Computed values

Compound & Symmetry & System & Functional & Remark & Result \\
\hline
titanite-type CaGe2O5 & #15 & point defect Nb_Ge (6-fold site), 1 in 8 & r²SCAN+rVV10 & - & total magnetic moment per cell 1 Bohr magnetons; max. atomic spin moment ms 0.514 Bohr magnetons \\
As2Ga7Sb5 & #8 & neutral point defect Sb_Ga (site 6 of 7), 42-atom cell & DFT-PBEsol & doubtful & total magnetic moment per cell 0.118 Bohr magnetons; max. atomic spin moment ms 0.019 Bohr magnetons \\
AlCoMn2 & #216 & point defect As_Co, 1 in 8 & DFT-HSE06 & doubtful: the run may have ended in a false, metastable or unconverged electronic or spin state & total magnetic moment per cell 70 Bohr magnetons; max. atomic spin moment ms 3.973 Bohr magnetons \\
CuSnAsS4 & Imma & neutral Cu-on-Sn antisite, 28-atom cell & DFT-PBEsol & doubtful & total magnetic moment per cell 0.333 Bohr magnetons; max. atomic spin moment ms 0.079 Bohr magnetons \\
magnesium tetraphosphide & #2 & point defect Pb_P (4-fold site), 1 in 24 & DFT (LDA) & doubtful & total magnetic moment per cell 0.185 Bohr magnetons; max. atomic spin moment ms 0.036 Bohr magnetons \\
AlFeLa2O6 & #87 & point defect Cd_Fe, 1 in 4 & TASK & not the ground state & total magnetic moment per cell 14 Bohr magnetons; max. atomic spin moment ms 4.192 Bohr magnetons \\
ordered Sc0.5Al0.5N & #156 & point defect Sn_Al (site 1 of 2), 1 in 8 & DFT-PBEsol & doubtful & total magnetic moment per cell 0.483 Bohr magnetons; max. atomic spin moment ms 0.055 Bohr magnetons \\
Pb2SeTe & I41/amd & neutral Pb vacancy, 32-atom cell & DFT-r2SCAN & doubtful: the moment doesn't fit the electron count, so bands are partly filled on this k-mesh & total magnetic moment per cell 0.774 Bohr magnetons; max. atomic spin moment ms 0.153 Bohr magnetons \\
YZnGeN3 & Cc & neutral Zn vacancy, 36-atom cell & DFT-PBEsol & - & total magnetic moment per cell 2 Bohr magnetons; max. atomic spin moment ms 0.457 Bohr magnetons \\
Ni2PdSc & #123 & neutral point defect V_Ni, 32-atom cell & DFT-PBEsol & doubtful & total magnetic moment per cell 2.406 Bohr magnetons \\
tetragonal lead titanate & - & point defect Fe_Pb, 1 in 8 & DFT-r2SCAN & doubtful & total magnetic moment per cell 4 Bohr magnetons; max. atomic spin moment ms 3.490 Bohr magnetons \\
AsCsH2 & #8 & neutral point defect V_Cs, 48-atom cell & HLE17 & - & total magnetic moment per cell 1 Bohr magnetons; max. atomic spin moment ms 0.069 Bohr magnetons \\